r2SCAN meta-GGA gives orthorhombic Ag3 Ge2 in Imma a cell volume per atom of 20 Å³/atom.

r2SCAN meta-GGA gives cubic Ba1 Mn1 Na1 O6 Ru1 in F4̄3m a cell volume per atom of 12 Å³/atom.